First-principles data

La10Sn3Sb3 in P-62m, neutral La vacancy (next to 10 La, 3 Sb and 2 Sn), 32-atom cell, from the pure elements by DFT-PBEsol => defect formation enthalpy ΔH<sub>f</sub> 2.4 eV
NbW4S8Se2 in Cm, neutral S vacancy (site 1 of 8), 30-atom cell, from the pure elements by DFT-HSE06 (remark: doubtful: it includes the strain energy of another functional's geometry) => defect formation enthalpy ΔH<sub>f</sub> 3.3 eV
Mo-Cu-Al compound Mo<sub>2</sub>CuAl<sub>9</sub> in P312, neutral Cu on the Mo site (next to 9 Al and 3 Cu), pure-element reservoirs, 36-atom supercell by DFT-HSE06 (remark: doubtful: it includes the strain energy of another functional's geometry) => defect formation enthalpy ΔH<sub>f</sub> -0.1 eV
Cs-Rb-K-Bi compound CsRb<sub>3</sub>K<sub>2</sub>Bi<sub>2</sub> in P3m1, neutral K on the Rb site (next to 4 Bi, 1 Cs, 3 K and 3 Rb), pure-element reservoirs, 32-atom supercell by DFT (LDA) (remark: doubtful: it includes the strain energy of another functional's geometry) => defect formation enthalpy ΔH<sub>f</sub> 0.0 eV
InGaB<sub>2</sub>P<sub>4</sub> in Amm2, neutral P on the Ga site, pure-element reservoirs, 32-atom supercell by DFT-PBEsol => defect formation enthalpy ΔH<sub>f</sub> 2.0 eV
titanium cobalt antimonide Ti<sub>6</sub>CoSb<sub>2</sub> in P-62m, neutral Sb vacancy defect, pure-element reservoirs, 27-atom supercell by r2SCAN+rVV10 => defect formation enthalpy ΔH<sub>f</sub> 4.2 eV
calcium magnesium copper phosphide Ca<sub>3</sub>Mg<sub>2</sub>Cu<sub>2</sub>P<sub>4</sub> in P-3m1, neutral Ca on the Mg site, pure-element reservoirs, 33-atom supercell by DFT-HSE06 (remark: doubtful: it includes the strain energy of another functional's geometry) => defect formation enthalpy ΔH<sub>f</sub> 0.4 eV
palladium tin selenide Pd<sub>5</sub>SnSe in P4/mmm, neutral Se on the Pd site (12-fold site), pure-element reservoirs, 28-atom supercell by DFT-r2SCAN => defect formation enthalpy ΔH<sub>f</sub> 1.5 eV